When NiS3O9 (Cc) is calculated with the spin-polarised Bethe-Salpeter equation (on G0W0's levels from HSE06), the energy of the lowest d-d exciton by the Bethe-Salpeter equation is 0.74 eV.